Calculated properties

At the r2SCAN+rVV10 level, Li2SnO6H6 (P-3, #147) shows a volume per atom of 7.7 A^3/atom. At the r2SCAN+rVV10 level, CuLiO2 (P3m1, #156) shows a volume per atom of 9.2 A^3/atom. At the PBE level, ErB3O6 (P21) shows a volume per atom of 8.6 A^3/atom. According to r2SCAN, Be6CuMn2 (P-3m1, #164) has a volume per atom of 9.3 A^3/atom. According to HSE06, C4Cl6 (C2, #5) has a computed energy gap of 4.41 eV. According to r2SCAN+rVV10, ordered GdCu2Ge0.5Si1.5 (P4/mmm, #123) has an E_hull (compound itself excluded from the hull) of 0 meV/atom and a DOS(E_F) of 0.25 per eV per atom. According to PBE, Fe3NaO5 (P21, #4) has a volume per atom of 14.6 A^3/atom. According to r2SCAN, Sn2Li9Si (P3m1, #156) has a volume per atom of 16.6 A^3/atom. At the r2SCAN+rVV10 level, RbTe (Pbam) shows an E_f of -1.03 eV per atom. According to r2SCAN+rVV10, FeAg3I6 (R-3, #148) has a computed energy gap of 0.26 eV. At the r2SCAN level, LiPuO3 (P63/mmc) shows a modulus of rigidity of 46.9 GPa and a Young's modulus of 129 GPa. According to r2SCAN+rVV10, ordered Cs0.5Na0.5H (P4/nmm, #129) has an E_f of -0.30 eV per atom.